{"compound": "YIrSn", "space_group": "No. 62", "system": "r2SCAN-relaxed structure, b < a < c", "method": "r2SCAN + Boltzmann transport with a constant mean free path", "remark": "this method missed its lab check; the bands' parts of the mean Hall coefficient nearly cancel, so unequal scattering could change even its sign; so anisotropic that a polycrystal's value can lie far from the mean", "Hall carrier density at 295 K from the absolute value of the average Hall coefficient [×10²² cm⁻³]": 7.42, "Hall mobility per nanometre of carrier mean free path (T = 295 K) [cm²/Vs]": 0.483}
{"compound": "amorphous SiO2 with 4.1 OH per 100 Å² of surface", "system": "reaction O-H* + HfCp2Me2 → O-Hf(C5H5)2Me* + CH4 (HfCp2Me2 = bis(cyclopentadienyl)dimethylhafnium), 1.45 nm² supercell, gas pressure 10 Pa", "method": "transition-state theory on rev-vdW-DF2//r2SCAN+rVV10", "remark": "this method missed its lab check on sticking probabilities; a lower path may exist; one patch of a glass that a learned potential made; the slab has a lower form", "Arrhenius activation energy at 250 °C, relative to the adsorbed state [eV]": 0.28, "log k (base 10, k in s⁻¹) for the surface reaction from the adsorbed state at 250 °C": 9.7, "log10 of the reverse rate constant in s⁻¹ at 250 °C": -6.6, "log10 of the reaction probability at 250 °C": -0.1}
{"compound": "3C-SiC", "system": "substitutional nickel on the silicon site (NiSi), defect conc. 1E20/cm3, q = -1, 3 unpaired e⁻, excl. free-carrier scattering", "method": "r2SCAN + T-matrix and Boltzmann transport", "remark": "this method missed its lab check on dopants that give free carriers; the defect's scattering is probably a little low; leaves out scattering by the defect's spin or reorientation", "average phonon-defect scattering rate at 2 THz due to force-constant changes only [ns⁻¹]": 0.043, "average phonon-defect scattering rate at 3 THz due to force-constant changes only [ns⁻¹]": 0.23, "average phonon-defect scattering rate at 4 THz due to force-constant changes only [ns⁻¹]": 0.78, "average phonon-defect scattering rate at 6 THz due to force-constant changes only [ns⁻¹]": 6.4, "average phonon-defect scattering rate at 8 THz due to force-constant changes only [ns⁻¹]": 72, "average phonon-defect scattering rate at 12 THz due to force-constant changes only [ns⁻¹]": 65}
{"compound": "bare Pt(111)", "system": "one impact of a neutral 6.8 eV Xe atom, incident at 45° from the normal, on a line that passes 1.40 Å from Pt at the top and 1.12 Å from Pt at the top, slab at 0 K, at the moment of the greatest force on the projectile", "method": "DFT (r2SCAN)", "remark": "not checked against measurements; one trajectory, not a mean", "potential energy change ΔE_pot from the resting slab and far-off projectile [eV]": 2.73}
{"compound": "Ni(CO)4/NiAl(110) with mixed Al/Ni termination", "method": "detailed balance with unit sticking on r2SCAN+rVV10//rev-vdW-DF2", "remark": "the same calculation in rev-vdW-DF2 missed its lab check on binding energies", "log10 of the desorption rate constant in s⁻¹ at 200 °C": 9.1, "log10 of the desorption rate constant in s⁻¹ at 300 °C": 10.4, "log10 of the desorption rate constant in s⁻¹ at 400 °C": 11.3}
{"compound": "CH3Cl adsorbed on the Si-terminated TiSi(210) surface (b < c < a)", "method": "rev-vdW-DF2", "change in zero-point energy upon adsorption [eV]": 0.03, "q_Bader(ads) [e]": -0.05, "ΔWF on adsorption, 0.97 nm² per adsorbate [eV]": -0.67, "highest-frequency harmonic mode of the adsorbate [1/cm]": 3085}
{"compound": "gas-phase dissociation GeMe3Br⁻ (in loosely held pieces) → GeMe3 + Br⁻", "method": "ωB97M-V//ωB97X-D3(BJ)", "remark": "not checked against measurements; the ion is at best metastable; a dipole-bound anion wouldn't show in this basis", "dissociation energy at 0 K [eV]": 0.44}
{"compound": "clean 2×1 surface of pseudomorphic Si0.25Ge0.75(001) with the Si in-plane lattice parameter (in-plane strain −3.0%)", "system": "reaction SiH2Cl2(g) → SiHCl2* + H* (dissociative adsorption) at the two atoms of one dimer (bare Si and bare Si), 2.36 nm² surface cell", "method": "r2SCAN+rVV10", "remark": "one random arrangement of the alloy", "zero-point vibrational contribution to the activation energy out of the adsorbed precursor state [eV]": -0.01, "ZPE(TS) − ZPE(separated reactants) [eV]": -0.01, "ZPE shift of the initial-state adsorption energy (before reaction) [eV]": 0.00, "change in the product's energy relative to the separated reactants on including ZPE [eV]": 0.02}
{"compound": "rutile (TiO2)", "system": "zinc interstitial (Zn_i)", "method": "DD-RSH-CAM", "remark": "a lower state may be missing; a further charge may be stable; this method missed its lab check", "highest stable charge state [e]": 2, "lowest value of q among the stable charge states [e]": 0.00}
{"compound": "IrSi", "space_group": "Pnma", "system": "interstitial O, another low site, O next to 2 Si and 1 Ir, 1.39 Å from the nearest ideal Si site", "method": "DFT (r2SCAN)", "remark": "rough, from a coarse k-mesh", "V_rel [Å^3]": 9.7}
{"compound": "β1-NiZn", "space_group": "No. 123", "method": "r2SCAN+rVV10//rev-vdW-DF2", "remark": "not checked against measurements", "E_form [eV per atom]": -0.25}
{"compound": "Si", "space_group": "No. 227", "system": "ordered alloy with Mg substituting for 1 of 16 Si atoms, neutral Si15Mg supercell, space group F-43m, uniaxial tension along [111], all other stress components relaxed", "method": "DFT (r2SCAN)", "dilatation at 15% applied strain in tension [%]": 8.2, "dilatation at 17.5% applied strain in tension [%]": 10.0, "dilatation at 20% applied strain in tension [%]": 11.9}
{"compound": "non-crystalline InGaZnO4 formed by cooling at 270 kelvin per picosecond", "system": "O atom (bonded to 2 In and 2 Zn; to 3 In and 1 Zn without the defect; 3.44 Å from the defect) at interstitial H (charge +1; as a hydroxyl; nearest metals Zn at 2.6 Å, Zn at 2.6 Å, Zn at 2.7 Å, In at 2.9 Å and Ga at 3.1 Å)", "method": "DFT (r2SCAN)", "remark": "such values missed their lab check; a learned potential made the glass", "C_Q(¹⁷O) [MHz]": -1.82, "η_Q": 0.70}
{"compound": "clean Ru(0001)", "system": "intact adsorbed SiMe3(OH), θ = 0.99 nm⁻²", "method": "r2SCAN on r2SCAN+rVV10 geometries", "work function Φ of the adsorbate/substrate system [eV]": 3.94}
{"compound": "reaction CH3CH(CH3)NC(CH3)(O)NCH(CH3)CH3* → iPr-amd* + O* on Co(0001)", "system": "iPr-amd: N,N'-diisopropylacetamidinate", "method": "RPBE//rev-vdW-DF2", "reaction barrier measured from the adsorbed reactant [eV]": 0.09}
{"compound": "HfSiO4", "space_group": "I41/amd", "system": "B on Si's site, charge +1, spin 1, about C2v symmetry, nucleus: Si with 4 O at 1.62 to 1.63 Å, 3.53 Å from the atom with the most spin, mean of 2 alike", "method": "hybrid DFT (HSE06)", "remark": "a lower, rearranged state exists; the isotropic part lacks core polarization", "weakest principal silicon-29 hyperfine coupling [MHz]": 0.10, "²⁹Si hyperfine parameter A_2 (principal values ordered by magnitude) [MHz]": 0.86, "largest-magnitude principal value of the ²⁹Si hyperfine tensor [MHz]": 0.94}
{"compound": "copper film strained to the in-plane lattice constant of bare cubic TaN(100)", "system": "2 monolayers", "method": "r2SCAN+rVV10", "remark": "includes a change of the substrate itself; a form with a torn or sheared substrate is lower; a soft, vacancy-free slab, unlike the real crystal; the slab's layers can slide, which moves energies by 0.2 eV", "work function [eV]": 4.19, "closest film–substrate contact to N, first film layer [Å]": 2.11, "Bader charge per atom in the first layer [e]": -0.10, "magnitude of the Hirshfeld spin population N↑ − N↓ per atom in the top layer [Bohr magnetons]": 0.00, "top-layer ε_d relative to E_F [eV]": -2.54}
{"compound": "copper at the coincidence-lattice interface of molybdenum (110) with the nitrogen-terminated (111) face of TiN", "system": "one impurity atom per 0.98 nm², near-coincidence match of 14:13 surface cells, in-plane rotation 0.8°, misfit accommodated by straining TiN 0.2% and -2.7%", "method": "DFT (r2SCAN)", "remark": "not checked against measurements; an idealized interface, with no sites tried inside the TiN; the fracture surfaces are metastable", "solute segregation energy to the free Mo fracture surface relative to a substitutional site in bulk Mo (negative if bound) [eV]": -1.50}
{"compound": "the Σ41 (443)[1-10] symmetric tilt grain boundary in bcc W", "method": "RPBE", "remark": "the same calculation in r2SCAN missed its lab check", "grain boundary energy [J m-2]": 2.464}
{"compound": "β-Si3N4(0001) surface with 6.0 NH2/nm² and 6.0 NH/nm²", "system": "reaction N-H* + HfI4 → N-HfI3* + HI (first ligand exchange), 1.50 nm² surface cell", "method": "ωB97M-V//r2SCAN+rVV10", "remark": "not checked against measurements", "energy of reaction between isolated reactants and isolated products [eV]": -0.68, "ΔE_rxn from the separated reactants to the separated products, at the most favourable site found [eV]": -1.36, "reaction energy ΔE, separated reactants → adsorbed products (before desorption) [eV]": -1.13, "E_des of the gaseous product [eV]": 0.45}
{"compound": "isolated neutral Cs–Tl atom pair", "system": "collision: head-on, energy: CM frame, electronic state: lowest found", "method": "scalar-relativistic MP2", "remark": "not checked against measurements; lacks spin-orbit coupling, which matters here", "turning-point distance for a collision energy of 1 eV [Å]": 2.589, "turning-point distance for a collision energy of 3 eV [Å]": 2.336, "turning-point distance for a collision energy of 10 eV [Å]": 1.992, "turning-point distance for a collision energy of 30 eV [Å]": 1.665, "turning-point distance for a collision energy of 100 eV [Å]": 1.329}
{"compound": "the gas-phase reaction GeH2(OH2) → GeH2 + H2O", "method": "a collision-limit estimate on PBE0-D3(BJ)", "remark": "not checked against measurements", "log10(k∞,max/s⁻¹) at 200 °C": 10.0, "log10(k∞,max/s⁻¹) at 300 °C": 11.0, "log10(k∞,max/s⁻¹) at 400 °C": 11.7}
{"compound": "the reaction H2* + Cl* → HCl* + H* on Si/Ti-terminated C54-TiSi2(131) (axes a < b < c)", "method": "rev-vdW-DF2", "remark": "freeing the products takes more than this barrier; a reactant or product has no intact minimum", "stretched H–H distance of the dissociating bond in the transition state [Å]": 1.48, "H-Cl bond length in the transition state (forming bond) [Å]": 1.40, "transition-state imaginary-mode wavenumber with immobile slab atoms, sign dropped [1/cm]": 180, "q_Bader(ads) at the TS [e]": -0.62, "ΔZPE‡ (forward) [eV]": -0.08}
{"compound": "gas-phase reaction GeMe3(NEt2) → GeMe3 + NEt2", "method": "CCSD(T)//PBE0-D3(BJ)", "remark": "not checked against measurements", "BDE_298 [kJ/mol]": 319.8}
{"compound": "interstitial hydrogen near the interface of a HfO2/SiO2 stack on Si0.5Ge0.5(001) strained to the Si lattice", "system": "6.7 Å into the Si0.5Ge0.5 from interface 1, the upper (001) face of Si0.5Ge0.5 against SiO2, bonded to 1 Ge + 1 Si at charge +1, bonded to 1 Si at charge -1", "method": "hybrid DFT (HSE06)", "remark": "one site in one model; includes a wider rearrangement of the stack; its depth differs with its charge; this method missed its lab check", "+1/-1 CTL relative to the Si0.5Ge0.5 VBM [eV]": 0.27, "(+1/-1) charge transition level below the CBM of Si0.5Ge0.5 [eV]": 0.46, "thermodynamic transition level ε(+1/-1) relative to the valence band maximum of amorphous SiO2 [eV]": 4.78, "separation between the amorphous SiO2 conduction-band edge and the +1/-1 trap level, E_C − E_t [eV]": 2.69, "thermodynamic transition level ε(+1/-1) relative to the valence band maximum of amorphous HfO2 [eV]": 4.00, "separation between the amorphous HfO2 conduction-band edge and the +1/-1 trap level, E_C − E_t [eV]": 1.55}
{"compound": "cyclo[CH(O)CHCH2CH2CHCH]* → cyclo[CH(O)CHCH2CHCHCH]* + H* on Ir(211)", "method": "RPBE//rev-vdW-DF2", "reaction barrier measured from the adsorbed reactant [eV]": 0.50}
{"compound": "aqueous cleavage of the Si-O bond of Si(CH3)-O at a corner of the cage Si4O6, whose other corners bear H (a cluster model of a low-k organosilicate) by HF", "system": "extra explicit waters: 3, etchant: 1 M, mechanism: associative", "method": "ωB97M-V/SMD//B3LYP-D4", "remark": "this method missed its lab check; the change with temperature is unreliable", "Gibbs free energy barrier at 80 °C (largest rise from the reactants or any preceding minimum) [kJ/mol]": 68.7, "decadic logarithm of the Eyring–Polanyi rate per bond in s⁻¹ at 80 °C with etchant at 1 mol dm⁻³": 2.7}
{"compound": "third transition state in the aqueous cleavage of the Si-N bond of Si(NH2)3-N(CH3)SiH3 (a cluster model of SiCN) by water (helped by H3PO4)", "system": "3 further explicit waters, etchant at 1 mol/L, associative path; at this point: 2 H transfers", "method": "ωB97M-V/SMD//B3LYP-D4", "Si(central)–N(leaving) Wiberg index": 0.77, "IAO atomic charge at the Si centre [e]": 1.75, "leaving N atom charge (IAO) [e]": -1.02}
{"compound": "gas-phase dissociation ZrMeCl2 → ZrMeCl + Cl", "method": "CCSD(T)//ωB97X-D3(BJ)", "remark": "not checked against measurements; a ground state's spin is unsure", "dissociation energy at 0 K [eV]": 5.43}
{"compound": "ring-C6 adsorbed on Mo(110)", "system": "ring-C6: a ring of bare carbon atoms", "method": "rev-vdW-DF2", "minimum adsorbate–surface C–Mo distance [Å]": 2.19, "d(C–C) in the adsorbate [Å]": 1.46}
{"compound": "dissociative (e,2e) reaction of gas-phase SiHF leading to neutral SiF and the H⁺ ion", "method": "ωB97M-V//ωB97X-D3(BJ)", "remark": "not checked against measurements", "minimum energy thermochemically required for the reaction at 0 K [eV]": 16.63}
{"compound": "α-Al2O3 (0001), clean surface", "system": "reaction Al* + 3 Hhfac(g) → Al vacancy holding 3 H + Al(hfac)3(g) at a top Al atom (originally bonded to 3 O), 1.37 nm² surface cell", "method": "r2SCAN+rVV10", "remark": "this method missed its lab check on which materials etch", "overall reaction energy, normalised to the number of atoms removed [eV]": -3.57}